- ScIn4GaN6 [Cm], O substituting for N (site 5 of 6), 1 in 18: r²SCAN lattice parameter a 12.75 Å, unit-cell parameter b 3.489 Å, c lattice constant 8.241 Å, average distance from the dopant site to its 4 nearest neighbors 2.185 Å, change in cell volume per atom 0.864 %
- RuRhPt2Al4 [P4mm], (110) surface plane, thickness t = 4.3 Å: GGA-PBEsol work function Φ 4.99 eV
- CsCaMnCl6 [C2], (100) surface plane, thickness t = 6.9 Å: r²SCAN VBM depth below vacuum 7.36 eV
- WCr4Al [F-43m], Sb substituting for Cr, 1 in 16: r²SCAN substitutional energy 1.75 eV
- SnSi5 [Cmc21], Ga substituting for Si (site 2 of 5), 1 in 30: HISS electronic density of states near the Fermi level (within about 0.4 eV) 0.059 states/eV per atom
- ScTiAl6 [P4/mmm], neutral Al vacancy (next to 8 Al, 2 Sc and 2 Ti), 32-atom simulation cell, with respect to the elemental phases: r²SCAN formation energy 1.33 eV
- Mg3Zn3S4Te2 [P3m1], substitutional Br on the S site (site 2 of 4), substituted fraction x = 1/12: r²SCAN (remark: doubtful) substitutional energy 1.25 eV
- Y5RhPd4 [P4/mmm], (101) surface, 13.5 Å film: HSE electronic density of states near the Fermi level (within about 0.2 eV) 0.436 states/eV per atom
- Zr2TiNi4Si4 [Imm2]: r²SCAN average nearest-neighbor distance around Zr (CN = 6) 2.743 Å
- Bi5SbSe2Te7 [P1]: r2SCAN+D3(BJ) computed width of the largest electronic gap close to EF 0.482 eV, computed electronic gap between occupied and empty levels 0.482 eV
- Au3In4 [I-43d], Cu substituting for Au, 1 in 12: r²SCAN substitutional energy 0.86 eV
- K2TaSnO6 [Fm-3m], substitutional In on the Sn site, substituted fraction x = 1/4: r²SCAN substitutional energy 2.50 eV
- Ca2Pd4InSn, (10-10)-cut slab, thickness ~8 Å, Mg replacing the outermost Ca atoms: HSE12s electronic density of states near the Fermi level (within about 0.2 eV) 0.366 states/eV per atom
- Ti4AuAsN2 [P-6m2], (11-20) surface, 4.6 Å film: r²SCAN computed energy band gap 0.00 eV
- TiSnSe4 [P-1]: optB86b-vdW (remark: doubtful: the cell's symmetry or starting geometry may have kept it from a lower structure) electronic density of states near the Fermi level (within about 0.4 eV) 0.373 states/eV per atom
- Ag3Cu2 [R-3m]: GGA-PBEsol wavenumber of the lowest-lying optical phonon at the Brillouin zone centre (negative if imaginary) 51.93 cm⁻¹